Task: estimate the RPBE//rev-vdW-DF2 result for the reaction CH3CH(CH3)NCHCHNC(CH2)CH3* → CH3C(CH2)NCHCHNC(CH3)CH3* + H* on Al-terminated NiAl(100) (remark: not checked against measurements).
Answer: surface reaction energy ΔE, each adsorbate in its own cell -0.05 eV

Q: What does LAK ΔSCF on r2SCAN geometries give for an O atom (neighbours In at 2.08 Å (which has 5 O), In at 2.13 Å (5 O), In at 2.15 Å (6 O), In at 2.46 Å (6 O); 3.92 Å from the defect) at interstitial H (charge -1; as H on metal; nearest metals In at 2.1 Å, In at 2.2 Å, In at 2.4 Å, In at 2.5 Å and In at 3.2 Å) in amorphous-phase In₂O₃ (remark: not checked against measurements; a learned potential made the glass; usually not the lowest form at this charge; includes a lasting rearrangement of the glass; without the cell's charged background, about 0.2 eV higher per unit of positive charge)?
A: The O 1s core-level shift (CLS) from the mean O binding energy in the pristine film is -0.23 eV.

Q: What does r2SCAN+rVV10 give for the band of the Zn-O stretch of OH bonded to two Zn (one mode per cell) at the reacting site after the step O-AlCl2* + H2O → O-AlCl(OH)* + HCl (earlier: AlCl3 monomer binds at O-H and loses Cl as HCl) on amorphous InGaZnO₄ with 6.9 OH/nm² (in-plane cell area of 1.2 nm²) (remark: one small patch, and a learned potential made the glass; noisy force constants; the product may have lower forms)?
A: The k∥ (Cartesian, interatomic, along the bond) is 5.1 eV/Å².

Task: estimate the r2SCAN result for an O atom (bonded to 2 In and 2 Ga; 3.95 Å from the defect) at interstitial H (charge +1; as a hydroxyl; nearest metals Ga at 2.4 Å, In at 2.6 Å, Ga at 2.7 Å, Ga at 2.9 Å and Ga at 3.0 Å) in amorphous In-Ga-O with In:Ga = 1:5 (remark: not checked against measurements; a learned potential made the glass; without the cell's charged background, about 0.2 eV higher per unit of positive charge; with the core hole its sign may differ).
Answer: initial-state O 1s core-level binding energy shift relative to the O average in the defect-free film 0.28 eV and initial-state ΔBE(O 1s) vs. the same atom without the defect 0.09 eV

Task: estimate the HSE06-D3(BJ)//r2SCAN+rVV10 result for the reaction O-Zr(C5H5)(NMe2)2* + H2 → O-ZrH(C5H5)(NMe2)* + HNMe2 (co-reactant's ligand exchange; following O-H* + ZrCp(NMe2)3 → O-Zr(C5H5)(NMe2)2* + HNMe2; the grafted Zr is bonded to one O of the surface) on α-cristobalite SiO₂(101) surface with 4.9 single silanol groups/nm² (in-plane supercell area of 1.63 nm²) (remark: not checked against measurements; other bonds change too).
Answer: ΔE from infinitely separated reactants to infinitely separated products -0.43 eV and pre-desorption reaction energy E_rxn (vs. separated reactants) -0.13 eV

Q: What does collision theory for hard spheres 5 Å across give for the vapor-phase ligand redistribution ZrF₄ + Al(N(CH₃)₂)3 → Zr(N(CH₃)₂)F₃ + Al(N(CH₃)₂)2F (remark: not checked against measurements; no saddle was found, and the real rate may be far lower; the pair may be trapped as a complex)?
A: The log10 of an upper limit on the rate constant (cm³ molecule⁻¹ s⁻¹) at 100 °C in the high-pressure limit is -9.6, the log10 of an upper limit on the rate constant (cm³ molecule⁻¹ s⁻¹) at 200 °C in the high-pressure limit is -9.6, the log10 of an upper limit on the rate constant (cm³ molecule⁻¹ s⁻¹) at 300 °C in the high-pressure limit is -9.5 and the log10 of an upper limit on the rate constant (cm³ molecule⁻¹ s⁻¹) at 400 °C in the high-pressure limit is -9.5.

Q: What does r2SCAN give for the Si_La–Zr_La pair in A-lanthanum(III) oxide (net charge +2, C1 with pseudo-Cs symmetry)?
A: The mean separation of the defect's silicon atom from 4 neighbouring oxygen atoms is 1.658 Å and the net spin magnetic moment is 0 μ_B.

Task: estimate the r2SCAN+rVV10 on rev-vdW-DF2 geometries result for an ordered monolayer of the sulfonic acid C12H26O3S (R-SO3H → RSO3* + H*, R = dodecyl, H* on a surface anion) on bare tetragonal SrTiO3(001), TiO2-ended (remark: not checked against measurements; a small difference, which magnifies errors).
Answer: incremental reaction energy per added molecule (2.20 → 3.30 nm⁻², negative if exothermic) -4.3 eV and incremental reaction energy per added molecule (3.30 → 4.95 nm⁻², negative if exothermic) -1.8 eV

Task: estimate the transition-state theory with Eckart tunneling on ωB97M-V//ωB97X-D3(BJ) result for the gas-phase abstraction Ta(CH3)3Cl2 + NH2 → Ta(CH2)(CH3)2Cl2 + NH3 (remark: not checked against measurements).
Answer: common logarithm of the high-pressure limiting rate coefficient in cm³ molecule⁻¹ s⁻¹ at 100 °C -16.6, common logarithm of the high-pressure limiting rate coefficient in cm³ molecule⁻¹ s⁻¹ at 200 °C -15.9, common logarithm of the high-pressure limiting rate coefficient in cm³ molecule⁻¹ s⁻¹ at 300 °C -15.4 and common logarithm of the high-pressure limiting rate coefficient in cm³ molecule⁻¹ s⁻¹ at 400 °C -15.0

Task: estimate the r2SCAN result for an O atom (bonded to 4 In; 3.02 Å from the defect) at interstitial H (charge -1; as a hydroxyl; nearest metals Zn at 2.4 Å, In at 2.6 Å, In at 2.6 Å, In at 2.7 Å and In at 2.9 Å) in amorphous In-Zn-O with In:Zn = 5:1 (remark: such values missed their lab check; a learned potential made the glass; metals trap two of the electrons, and in HSE06 such forms are almost never as stable as charge +1; includes a lasting rearrangement of the glass).
Answer: ¹⁷O quadrupole coupling constant (C_Q) 2.59 MHz and electric-field-gradient (EFG) asymmetry η 0.65

Q: What does HSE06 on r2SCAN+rVV10 geometries give for ZrO₂ with the monoclinic P21/c structure and dual cation substitution by Ge (6.25%) and Sn (6.25%) (no applied stress, one SQS realization with cell contents Zr₂₈Ge₂Sn₂O₆₄) (remark: not checked against measurements)?
A: The energy relative to the polar orthorhombic Pca2_1 phase is -45.3 meV per formula unit.

Q: What does r2SCAN give for Al substitution for Hf at the (100) twin boundary in m-HfO₂ (q = -1, 1 solute atom per 1.10 nm²) (remark: not checked against measurements; no finite-size charge correction)?
A: The min E_seg vs. substitutional solute in bulk HfO₂ (E_seg < 0: segregation favored) is -0.06 eV.